Calculated properties

Within PET-OMat-S (machine-learned potential), the (1 1 0) face of MoPd<sub>2</sub>Ge<sub>3</sub> (space group Pmc2<sub>1</sub>) (film thickness 10.0 Å) is found to have a surface energy per unit area of 1.24 J m-2.
Within HSE, the (1 0 0) face of Ru<sub>2</sub>CoAl<sub>3</sub> (space group P4/nmm) (film thickness 6.2 Å) (remark: doubtful: it includes the strain energy of another functional's geometry) is found to have a surface energy per unit area of 2.06 J m-2.
The (010) surface of CaLaCuTe3 (space group P21/m) (8.6 Å film) was studied in LDA+U (remark: doubtful: it includes the strain energy of another functional's geometry), where its surface energy per unit area equals 0.64 J m-2.
The (1 0 1) face of AgSn<sub>4</sub> (space group P4/nbm) (film thickness 6.6 Å) was studied in LDA (remark: doubtful: it includes the strain energy of another functional's geometry), where its surface energy per unit area equals 0.60 J m-2.
The (001) surface of LiLuF4 (space group I41/a) (10.5 Å film) was studied in HSE, where its surface energy per unit area equals 0.67 J m-2.
Within r²SCAN, the (110) surface of Sc2IrAg (space group Fm-3m) (9.3 Å film) is found to have a surface energy per unit area of 1.36 J m-2.
Within HSEsol, the (0 0 1) face of Zr<sub>2</sub>Ti<sub>2</sub>C<sub>3</sub> (space group C2/m) (film thickness 10.5 Å) (remark: doubtful: it includes the strain energy of another functional's geometry) is found to have a surface energy per unit area of 2.34 J m-2.
The (1 1 0) face of CaY<sub>2</sub>Au<sub>2</sub>CuIn<sub>3</sub> (space group Amm2) (film thickness 7.1 Å) was studied in GGA-PBEsol, where its surface energy per unit area equals 1.22 J m-2.